First-principles data

ZrSe2O6 (space group P-3m1) (+1.5% biaxial strain in the (0001) plane) was studied in r2SCAN+D3(BJ), where its hole effective mass mh* harmonically averaged over directions equals 1.892 m0, its E(ε) − E(0) equals 3.911 meV per atom and its average in-plane stress (tensile positive) equals 2.787 GPa.
Within LDA, ClO3RbU (space group P21/m, monoclinic) is found to have a calculated minimum direct energy gap of 1.808 eV.